Simulation summary

| Compound | Case | Method | ω<sub>E</sub> (stiffest axis, all other atoms clamped) [1/cm] |
|---|---|---|---|
| low quartz (SiO<sub>2</sub>) | O–Zr complex (O<sub>i</sub>–Zr<sub>Si</sub>), charge 0, C1 symmetry, atom: the defect's O, with 1 O and 1 Zr as neighbours | HSE06 at r2SCAN's lattice | 692 |